Simulation summary

r2SCAN+rVV10 run on uncovered Si0.75Ge0.25(001) growth surface with 2×1 surface symmetry, reaction GeH4(g) → GeH3* + H* (dissociative adsorption) at the two atoms of one dimer (bare Si and bare Si), 2.41 nm² cell (remark: one random arrangement of the alloy) finished: length of the new Ge-Si bond in the product = 2.37 Å, length of the new H-Si bond in the product = 1.49 Å
r2SCAN+rVV10 run on hydrogen-passivated silicon (001) 2×1 surface having SB steps with rebonded edge atoms, reaction Ge2H6(g) + H* → GeH3* + GeH4(g) (exchange with a surface group; the molecule's Ge atom gives one of its own H atoms to the leaving group, and takes the surface's) at a surface Si atom that is rebonded to a step, 4.73 nm² cell finished: length of the new Ge-Si bond in the product = 2.37 Å, length of the new Ge-H bond in the product = 1.53 Å
r2SCAN+rVV10 run on Si(001)-2x1:H containing one C atom in the subsurface position right below the reaction site, reaction GeH4(g) + H* → GeH3* + H2(g) (exchange with a surface group; the molecule's Ge atom gives one of its own H atoms to the leaving group, and takes the surface's) at a surface Si atom, 2.36 nm² cell finished: length of the new Ge-Si bond in the product = 2.38 Å, length of the new Ge-H bond in the product = 1.53 Å
r2SCAN+rVV10 run on clean Si(001)-(2×1) with one subsurface Sb atom just below the reaction site, reaction GeH4(g) → GeH3* + H* (dissociative adsorption) at the two atoms of one dimer (bare Si and bare Si), 2.36 nm² cell finished: length of the new Ge-Si bond in the product = 2.37 Å, length of the new H-Si bond in the product = 1.49 Å
r2SCAN+rVV10 run on hydrogen-passivated Si0.5Ge0.5(100)-(2×1) surface with a single H on every dimer atom, reaction Si-H* + GeH4 → Si-GeH3* + H2, 1.22 nm² cell (remark: one random arrangement of the alloy; other bonds change too) finished: length of the new Ge-Si bond in the product = 2.37 Å